crystal	symmetry	system	theory	remark	highest zone-center phonon [cm⁻¹]
Mg₂CdSe₂Te	Cmc2₁	uniaxially strained by -1% along [100]	DFT-PBEsol	without LO-TO splitting	286
Ge₂Sn₂S₃Se	R3m	-	PET-OMAD-S (machine-learned potential)	without LO-TO splitting	241
BaMgPO₄F	C2/c	-	hybrid DFT (HSE06)	without LO-TO splitting	1047
Co₄Ni₅	I4/mmm	-	DFT (r2SCAN)	without LO-TO splitting	280
Zr2N2Se	P63/mmc	+1% biaxial strain in the (0001) plane	DFT (r2SCAN)	without LO-TO splitting	656
AlB3N3As	Cm	-	PET-OMat-S (machine-learned potential)	without LO-TO splitting	1360
ordered Sc₀.₇₅Ga₀.₂₅N	Cmmm	-	DFT (r2SCAN)	without LO-TO splitting	680
Mg3MoP4	Pmn21	+1% uniaxial strain along [100], other dimensions held	DFT-PBEsol	without LO-TO splitting	420